Calculated properties

## tetragonal Mg2Ni intermetallic (I4/mcm, #140)
WC results
remark: doubtful
density of states within about 0.2 eV of the Fermi level: 0.333 states/eV per atom

## In3Ga5N8 (P3m1)
PET-OMat-S (machine-learned potential) results
lowest optical phonon at the zone centre (negative if imaginary): 44.05 cm⁻¹
mean lattice thermal conductivity at 300 K: 50.89 W/(m K)
lattice thermal conductivity across the c axis at 300 K: 62.14 W/(m K)
lattice thermal conductivity along the c axis at 300 K: 28.40 W/(m K)
mean lattice thermal conductivity at 300 K with a single isotope of each element: 54.71 W/(m K)